Computed values

| crystal | system | method | defect formation energy at mid-gap under the most favorable growth conditions [eV] |
|---|---|---|---|
| wurtzite AlN | Cd_Al | the study of a defect (r2SCAN, against HSE06's band edges, with one trapped carrier's self-interaction removed) | 2.85 |